Relaxed structures from a DFT study of B on Ga's site next to interstitial N in GaN (P63mc)

They can include metastable forms, forms that only their symmetry keeps from distorting, and reference structures, such as a clean host or a free molecule. Many lattices were held, and may come from another functional. Learned potentials proposed many of the starting structures, and made any amorphous part.

A supercell with the defect (1 B, 77 Ga and 79 N atoms, charge +3), relaxed in r2SCAN:
157
Lattice="11.1438 -2.7574 5.1846 -1.592 -8.2721 10.3692 6.3679 -5.5148 -10.3692" pbc="T T T"
N 7.94 -6.424 -8.378
Ga 6.351 -7.359 -7.757
N 4.825 -4.62 -5.853
N 6.376 -7.368 -5.813
N 9.562 -7.365 -5.829
N 12.722 -7.355 -5.833
Ga 6.369 -9.208 -5.188
Ga 4.784 -6.459 -5.205
Ga 7.974 -6.451 -5.188
Ga 11.142 -6.433 -5.18
N 6.472 -3.736 -3.258
N 3.501 -3.409 -3.331
N 6.364 -9.205 -3.235
N 9.555 -9.213 -3.235
N 12.723 -9.21 -3.233
N 15.906 -9.202 -3.224
N 7.982 -6.467 -3.235
N 4.779 -6.434 -3.247
N 11.153 -6.434 -3.217
Ga 4.761 -10.099 -2.593
Ga 7.957 -10.1 -2.59
Ga 11.139 -10.126 -2.592
Ga 14.318 -10.124 -2.592
Ga 6.388 -7.373 -2.6
Ga 9.571 -7.376 -2.588
Ga 12.733 -7.369 -2.608
Ga 15.939 -7.364 -2.63
Ga 4.961 -4.669 -2.582
Ga 8.055 -4.65 -2.588
N 2.986 -1.721 -0.755
N 4.763 -4.558 -0.672
N 6.337 -12.82 -0.6
N 4.772 -10.083 -0.642
N 7.966 -10.1 -0.643
N 11.15 -10.114 -0.64
N 14.329 -10.118 -0.639
N 3.184 -7.332 -0.639
N 6.369 -7.331 -0.649
N 9.57 -7.348 -0.635
N 12.76 -7.347 -0.616
N 7.972 -4.593 -0.64
N 11.178 -4.582 -0.591
Ga 14.389 -6.442 -0.196
Ga 14.327 -11.956 -0.001
Ga 4.739 -11.908 0.006
Ga 7.941 -11.921 0.023
Ga 11.153 -11.948 0.002
Ga 3.182 -9.175 -0.007
Ga 6.373 -9.174 -0.009
Ga 9.56 -9.186 0.001
Ga 12.747 -9.2 -0.008
Ga 4.774 -6.427 -0.001
Ga 7.97 -6.434 0.002
Ga 11.151 -6.427 0.003
Ga 3.162 -3.65 -0.036
Ga 6.379 -3.679 0.007
Ga 1.453 -0.836 0.088
N 9.526 -14.709 1.9
N 4.784 -11.949 1.95
N 11.146 -11.937 1.947
N 6.389 -9.18 1.941
N 12.766 -9.143 1.948
N 4.776 -6.42 1.947
N 6.359 -3.669 1.942
N 3.177 -3.65 1.904
N 7.968 -11.94 1.957
N 14.319 -11.936 1.952
N 3.198 -9.187 1.956
N 9.568 -9.179 1.951
N 1.59 -6.429 1.964
N 7.965 -6.424 1.951
N 11.154 -6.399 1.96
N 9.546 -3.664 1.961
Ga 4.808 -10.112 2.549
Ga 6.38 -12.853 2.605
Ga 9.554 -12.866 2.582
Ga 12.731 -12.862 2.596
Ga 7.977 -10.101 2.593
Ga 11.147 -10.103 2.593
Ga 14.333 -10.106 2.598
Ga 9.536 -7.353 2.601
Ga 12.649 -7.361 2.631
Ga 3.187 -7.342 2.574
Ga 6.371 -7.346 2.584
Ga 1.591 -4.586 2.589
Ga 4.764 -4.582 2.58
Ga 7.943 -4.591 2.595
Ga 3.175 -1.829 2.595
Ga 6.348 -1.831 2.583
Ga 11.068 -4.594 2.663
N 6.405 -12.884 4.546
N 9.566 -12.877 4.532
N 12.738 -12.86 4.549
N 1.59 -10.109 4.51
N 4.823 -10.14 4.511
N 7.98 -10.116 4.546
N 11.155 -10.097 4.541
N 6.367 -7.359 4.538
N 9.55 -7.35 4.549
N 12.73 -7.326 4.539
N 1.597 -4.61 4.541
N 4.762 -4.609 4.533
N 7.932 -4.597 4.542
N 14.311 -15.617 4.554
N 3.183 -7.379 4.564
N 11.087 -4.586 4.59
Ga 3.223 -9.242 4.985
Ga 12.717 -14.703 5.176
Ga 4.826 -11.976 5.151
Ga 7.988 -11.955 5.184
Ga 11.143 -11.941 5.171
Ga 6.397 -9.193 5.16
Ga 9.561 -9.189 5.192
Ga 12.736 -9.19 5.195
Ga 1.583 -6.441 5.18
Ga 4.783 -6.443 5.17
Ga 7.952 -6.434 5.184
Ga 11.114 -6.423 5.218
Ga 3.183 -3.685 5.182
Ga 6.346 -3.679 5.176
Ga 9.495 -3.667 5.202
N 3.112 -9.589 7.034
N 12.736 -14.716 7.142
N 8.005 -11.956 7.144
N 11.15 -11.939 7.129
N 6.374 -9.201 7.12
N 9.563 -9.193 7.148
N 1.569 -6.46 7.138
N 4.752 -6.491 7.129
N 7.949 -6.446 7.137
N 11.138 -6.436 7.153
N 2.136 -10.419 7.368
N 0.056 -9.222 7.365
Ga 12.732 -12.861 7.711
Ga 9.589 -12.869 7.799
Ga 4.933 -10.234 7.789
Ga 7.99 -10.12 7.78
Ga 11.146 -10.117 7.797
Ga 6.371 -7.366 7.781
Ga 9.545 -7.356 7.786
Ga -0.038 -7.285 7.842
Ga 3.15 -7.281 7.807
B 1.085 -9.815 8.208
N 4.739 -10.111 9.697
N 7.945 -10.111 9.732
N 3.164 -7.355 9.716
N 6.361 -7.358 9.725
N 9.55 -7.365 9.737
N 11.141 -10.143 9.776
Ga 3.153 -9.179 10.331
Ga 11.177 -11.966 10.43
Ga 7.967 -11.942 10.379
Ga 6.36 -9.184 10.373
Ga 9.54 -9.197 10.378
N 6.348 -9.185 12.317
N 9.532 -9.194 12.331
Ga 7.933 -10.099 12.974
